First-principles data

Calculations on the gas-phase DEA reaction NbS2 + e⁻ → NbS + S⁻ with B2GP-PLYP-D3(BJ)//ωB97X-D3(BJ) (remark: not checked against measurements) yield a 0 K thermochemical threshold energy of 3.20 eV. Calculations on the gas-phase dissociative electron attachment e⁻ + ZrF(OH) → ZrF + OH⁻ with ωB97M-V//ωB97X-D3(BJ) (remark: not checked against measurements; a ground state's spin is unsure) yield a 0 K thermochemical threshold energy of 3.69 eV. With B2GP-PLYP-D3(BJ)//ωB97X-D3(BJ), we obtain for the gas-phase dissociative ionization e⁻ + AsHEt → AsH⁺ + C2H5 + 2 e⁻ (remark: not checked against measurements) a 0 K thermochemical threshold energy of 11.83 eV. With B2GP-PLYP-D3(BJ)//ωB97X-D3(BJ), we obtain for the NH2⁻ + InF fragmentation channel in DEA to gaseous InF(NH2) (remark: not checked against measurements) a 0 K thermochemical threshold energy of 0.10 eV. With B2GP-PLYP-D3(BJ)//ωB97X-D3(BJ), we obtain for the gas-phase dissociative ionization e⁻ + GaMeBr → GaBr⁺ + CH3 + 2 e⁻ (remark: not checked against measurements) a 0 K thermochemical threshold energy of 10.38 eV. With r2SCAN-D4//ωB97X-D3(BJ), we obtain for the gas-phase dissociative ionization e⁻ + InCl3(thf) → InCl3 + THF⁺ + 2 e⁻ (thf: tetrahydrofuran) (remark: not checked against measurements) a 0 K thermochemical threshold energy of 10.09 eV. Calculations on the gas-phase ion-pair formation e⁻ + Rh(OMe) → Rh⁺ + OCH3⁻ + e⁻ with B2GP-PLYP-D3(BJ)//ωB97X-D3(BJ) (remark: not checked against measurements; an atom's spin-orbit lowering may be too small) yield a 0 K thermochemical threshold energy of 8.38 eV. Calculations on the reaction TiF2(OH)(g) + e⁻ → TiF2⁻(g) + OH(g) with r2SCAN-D4//ωB97X-D3(BJ) (remark: not checked against measurements) yield a 0 K thermochemical threshold energy of 4.36 eV. With B2GP-PLYP-D3(BJ)//ωB97X-D3(BJ), we obtain for the gas-phase ion-pair formation e⁻ + IrCp(CO)(N2) → IrCp(CO)⁻ + N2⁺ + e⁻ (remark: not checked against measurements) a 0 K thermochemical threshold energy of 15.40 eV. With ωB97M-V//ωB97X-D3(BJ), we obtain for the gas-phase dissociative electron attachment e⁻ + InMe3(NCMe) → InMe2(NCMe) + CH3⁻ (NCMe: acetonitrile) (remark: not checked against measurements) a 0 K thermochemical threshold energy of 2.79 eV. Calculations on the gas-phase dissociative ionization e⁻ + EtPO3H2 → PO(OH)2 + C2H5⁺ + 2 e⁻ (parent molecule: ethylphosphonic acid) with B2GP-PLYP-D3(BJ)//ωB97X-D3(BJ) (remark: not checked against measurements) yield a 0 K thermochemical threshold energy of 11.88 eV. Calculations on the gas-phase dissociative ionization e⁻ + SiF2(NEtMe) → SiF(NEtMe) + F⁺ + 2 e⁻ with B2GP-PLYP-D3(BJ)//ωB97X-D3(BJ) (remark: not checked against measurements) yield a 0 K thermochemical threshold energy of 21.85 eV. Calculations on the gas-phase dissociative ionization e⁻ + GaMe(AsH3) → Ga(AsH3)⁺ + CH3 + 2 e⁻ with PBE0-D3(BJ)//ωB97X-D3(BJ) (remark: not checked against measurements) yield a 0 K thermochemical threshold energy of 7.93 eV. Calculations on the gas-phase dissociative electron attachment e⁻ + SnCl(OEt) → SnCl⁻ + OEt with PBE0-D3(BJ)//ωB97X-D3(BJ) (remark: not checked against measurements; a structure keeps a stray imaginary mode) yield a 0 K thermochemical threshold energy of 1.88 eV. Calculations on the gas-phase dissociative electron attachment e⁻ + SiF3(hfac) → SiF2(hfac)⁻ + F (hfac: hexafluoroacetylacetonato) with r2SCAN-D4//ωB97X-D3(BJ) (remark: not checked against measurements) yield a 0 K thermochemical threshold energy of 2.23 eV. With r2SCAN-D4//ωB97X-D3(BJ), we obtain for the gas-phase dissociative electron attachment e⁻ + SnMe3(dmp) → SnMe2(dmp)⁻ (rearranged) + CH3 (dmp: 3-dimethylaminopropyl) (remark: not checked against measurements) a 0 K thermochemical threshold energy of 1.12 eV. Calculations on the gas-phase dissociative electron attachment e⁻ + TaEtCl2 → TaCl2⁻ + C2H5 with PBE0-D3(BJ)//ωB97X-D3(BJ) (remark: not checked against measurements; a ground state's spin is unsure) yield a 0 K thermochemical threshold energy of 1.47 eV. Calculations on the gas-phase ion-pair formation e⁻ + SiF3(NEt2) → SiF2(NEt2)⁺ + F⁻ + e⁻ with r2SCAN-D4//ωB97X-D3(BJ) (remark: not checked against measurements) yield a 0 K thermochemical threshold energy of 10.55 eV. With PBE0-D3(BJ)//ωB97X-D3(BJ), we obtain for the reaction ZnH(SH)(g) + e⁻ → ZnH⁻(g) + SH(g) (remark: not checked against measurements) a 0 K thermochemical threshold energy of 2.84 eV. With B2GP-PLYP-D3(BJ)//ωB97X-D3(BJ), we obtain for the gas-phase dissociative ionization e⁻ + FeBr(CO)2 → FeBr(CO) + CO⁺ + 2 e⁻ (remark: not checked against measurements; a ground state's spin is unsure; spin-contaminated) a 0 K thermochemical threshold energy of 14.52 eV. Calculations on the Cl⁻ + TaO⁺ ion-pair channel of gas-phase TaOCl under electron impact with ωB97M-V//ωB97X-D3(BJ) (remark: not checked against measurements; a ground state's spin is unsure; spin-contaminated; lacks the spin-orbit correction) yield a 0 K thermochemical threshold energy of 8.90 eV. Calculations on the WCl2⁺ + Br + 2e⁻ channel in electron ionization of gaseous WCl2Br with PBE0-D3(BJ)//ωB97X-D3(BJ) (remark: not checked against measurements) yield a 0 K thermochemical threshold energy of 11.84 eV. With B2GP-PLYP-D3(BJ)//ωB97X-D3(BJ), we obtain for the gas-phase dissociative ionization e⁻ + MoCl3(PMe3)2 → MoCl2(PMe3)2⁺ + Cl + 2 e⁻ (remark: not checked against measurements; a ground state's spin is unsure) a 0 K thermochemical threshold energy of 9.54 eV. With ωB97M-V//ωB97X-D3(BJ), we obtain for the gas-phase dissociative ionization e⁻ + SiH2(OMe) → SiH(OMe)⁺ + H + 2 e⁻ (remark: not checked against measurements) a 0 K thermochemical threshold energy of 10.60 eV.